We ran SCAN on Zr2TaBi (P4/mmm) and found that its density of states within about 0.4 eV of the Fermi level is 0.676 states/eV per atom.
We ran HSE12s on NiAgIn4 (P4/nbm) (1 + 1 superlattice) and found that its density of states within about 0.4 eV of the Fermi level is 0.365 states/eV per atom.
When VWB4 (No. 47) (1 + 1 superlattice) is calculated with AM05, the density of states within about 0.4 eV of the Fermi level is 0.468 states/eV per atom.
We ran TPSS on TaNbMo2C2 (No. 156) and found that its density of states within about 0.4 eV of the Fermi level is 0.377 states/eV per atom.
We ran HSEsol on ZrNbC (P-3m1) (4 + 4 superlattice) and found that its density of states within about 0.4 eV of the Fermi level is 0.425 states/eV per atom.
When HfZrNb2 (No. 35) is calculated with PBEsol, the density of states within about 0.4 eV of the Fermi level is 1.435 states/eV per atom.
When Hf3Zr3N2 (No. 148) (2 + 2 superlattice) is calculated with r2SCAN, the density of states within about 0.4 eV of the Fermi level is 0.667 states/eV per atom.
We ran r2SCAN on Ir3SiGe (P2/m) (1 + 1 superlattice) and found that its density of states within about 0.4 eV of the Fermi level is 0.221 states/eV per atom.